According to CCSD(T)//ωB97X-D3(BJ), the gas-phase dissociation PtBr2(CO) → PtBr(CO) + Br (remark: not checked against measurements; includes a large, rough spin-orbit shift) has a dissociation energy at 0 K of 2.19 eV.
According to r2SCAN-D4//ωB97X-D3(BJ), the gas-phase dissociation HCOOMe → CH2OCHO + H (parent molecule: methyl formate) (remark: not checked against measurements) has a dissociation energy at 0 K of 3.97 eV.
According to ωB97M-V//ωB97X-D3(BJ), the loss of NH2 from V(NH2)3 to give V(NH2)2 in the gas phase (remark: not checked against measurements) has a dissociation energy at 0 K of 3.40 eV.
At the ωB97M-V//ωB97X-D3(BJ) level, the loss of NH from HN3 to give N2 in the gas phase (parent molecule: hydrazoic acid) (remark: not checked against measurements) shows a dissociation energy at 0 K of 0.62 eV.
At the PBE0-D3(BJ)//ωB97X-D3(BJ) level, the gas-phase dissociation S(OH)(OiPr) → S(OiPr) + OH (remark: not checked against measurements) shows a dissociation energy at 0 K of 3.01 eV.
According to CCSD(T)//ωB97X-D3(BJ), the gas-phase dissociation Si(OH)2(OMe)2 → Si(OH)(OMe)2 + OH (remark: not checked against measurements) has a dissociation energy at 0 K of 5.94 eV.
According to B2GP-PLYP-D3(BJ)//ωB97X-D3(BJ), the gas-phase dissociation BH3(OMe2) → BH2(OMe2) + H (remark: not checked against measurements) has a dissociation energy at 0 K of 4.28 eV.
At the PBE0-D3(BJ)//ωB97X-D3(BJ) level, the RhCl2 + H channel of gas-phase RhHCl2 dissociation (remark: not checked against measurements; a ground state's spin is unsure) shows a dissociation energy at 0 K of 2.27 eV.